DFT results

| Formula | Space group | System | Method | Result |
|---|---|---|---|---|
| CdZnO$_{2}$ | P3m1, trigonal | O-site N (next to 1 Cd and 3 Zn), doped with 12.5% nitrogen | PBE | a-axis lattice constant 3.433 Å; c-axis lattice parameter 5.682 Å; average nearest-neighbor distance at the 4-coordinate dopant site 2.060 Å; ΔV/V (per-atom volumes) -0.447 % |
| WAlBi | I4mm, tetragonal | - | PBE | formation energy per atom 0.48 eV/atom |
| Na$_{2}$LiSn | P6$_{3}$/mmc, hexagonal | (10$\bar{1}$0) facet, 13.0-Å-thick slab | PBE | work function 2.95 eV |
| rhombohedral GeTe | - | (11$\bar{2}$0) facet, 10.4-Å-thick slab | PET-MAD-S 1.6 (machine-learned potential) | surface energy σ 0.42 J/m^2 |